DFT results

With GGA-PBEsol, we obtain for CdHg₂ZnS₄ in Amm2 a lattice constant a of 4.047 angstrom, a lattice parameter b of 8.130 angstrom, a length of lattice vector c of 11.49 angstrom, a mass density of 6.211 g/cm3, a nearest-neighbor distance averaged over all atoms of 2.430 angstrom and a shortest center-to-vertex distance in the S coordination polyhedron of 2.343 angstrom.
With GGA-PBE, we obtain for Ba₂Ti₂N₃F₃ in Cm a lattice constant a of 5.803 angstrom, a lattice parameter b of 5.813 angstrom, a length of lattice vector c of 8.967 angstrom, a mass density of 5.154 g/cm3, a nearest-neighbor distance averaged over all atoms of 2.112 angstrom and a lattice angle β of the conventional cell of 90.43 deg.
Calculations on MgZn₄O₅ in I-4m2 (ε_biax = +3% in the (110) plane, all other strains zero) with WC yield a computed bandgap of 0.99 eV. As measured, Zn0.8Mg0.2O (alloy, wurtzite, P63mc) has an optical gap of 3.75 eV (film, 300 K, nominal composition, Mg fraction 0.1725 by EDX, Tauc plot of absorption).
With GGA-PBE, we obtain for GaAl3B2P6 in Cm an orientationally averaged effective hole mass (harmonic average) of 0.381 mₑ.